Crystal & Space group & Case & Theory & Remark & Isotropic part of the ²⁹Si hyperfine tensor [MHz] & Axial component b of the ²⁹Si hyperfine tensor (A∥ = a + 2b) [MHz] \\
\hline
β-Si$_3$N$_4$ & #176 & Hf$_{\mathrm{Si}}$-Hf$_{\mathrm{Si}}$ pair, charge -1, spin 1/2, about C1 symmetry, nucleus: Si with 4 N at 1.67 to 1.76 Å, 2.99 Å from the atom with the most spin & PBEsol on HSE06 geometries & the isotropic part lacks core polarization & -15.3 & -0.48 \\
4H-SiC & - & O$_{\mathrm{C}}$-Ti$_{\mathrm{Si}}$ pair, 4H polytype, charge -1, spin 1/2, on the hexagonal site of C and the quasi-cubic site of Si, about Cs symmetry, nucleus: Si with 4 C at 1.85 to 1.89 Å, 2.93 Å from the atom with the most spin, mean of 2 alike & DD-PBE0 on HSE06 geometries & the isotropic part lacks core polarization & -23.2 & -0.77 \\
β-Ga$_2$O$_3$ & - & Li$_{\mathrm{Ga}}$-Si$_{\mathrm{Ga}}$ pair, charge +1, spin 1, on the Ga site with 4 O at a mean 1.84 Å and the Ga site with 4 O at a mean 1.84 Å, about C1 symmetry, nucleus: Si with 4 O at 1.61 to 1.67 Å, part of the defect, 3.52 Å from the atom with the most spin & HSE06 & the isotropic part lacks core polarization & 0.11 & -0.19 \\
cubic Y$_2$O$_3$ & #206 & N$_{\mathrm{O}}$-Si$_{\mathrm{Y}}$ pair, charge -1, spin 1/2, on the Y site with 6 O at a mean 2.28 Å, about C1 symmetry, nucleus: Si with 3 O at 1.69 to 1.73 Å and 1 N at 1.74 Å, part of the defect, 3.77 Å from the atom with the most spin & HSE06 & this charge is never the stable one; the isotropic part lacks core polarization & -18.1 & -0.82 \\
Si2N2O & Cmc21 & B on Si's site next to O on N's site, charge -1, spin 1/2, about C1 symmetry, nucleus: Si with 1 O at 1.61 Å and 3 N at 1.73 to 1.74 Å, 2.74 Å from the atom with the most spin & DD-PBE0 on HSE06 geometries & this charge is never the stable one; the isotropic part lacks core polarization & -20.4 & -0.90 \\
tetragonal HfSiO$_4$ & #141 & Al$_{\mathrm{Si}}$-P$_{\mathrm{Si}}$ pair, charge +1, spin 1/2, about Cs symmetry, nucleus: Si with 4 O at 1.63 Å, 3.31 Å from the atom with the most spin & PBEsol on HSE06 geometries & the isotropic part lacks core polarization & 3.24 & -0.21 \\
diamond cubic Si & Fd-3m & Te on Si's site next to interstitial F, charge 0, spin 1/2, about C3v symmetry, nucleus: Si with 1 F at 1.72 Å, 3 Si at 2.36 Å and 1 Te at 2.90 Å, 4.5 Å from the atom with the most spin & DD-PBE0 on HSE06 geometries & the cell is far too small for this state; sensitive to the k-mesh; rough, as it's sensitive to the k-mesh; the isotropic part lacks core polarization & -32.0 & 0.04 \\
zircon (ZrSiO$_4$) & - & La$_{\mathrm{Zr}}$-H$_{\mathrm{i}}$ pair, charge -1, spin 1/2, about C1 symmetry, nucleus: Si with 4 O at 1.59 to 1.68 Å, 3.94 Å from the atom with the most spin & DD-PBE0 on HSE06 geometries & this charge is never the stable one; the isotropic part lacks core polarization & -5.98 & -0.48 \\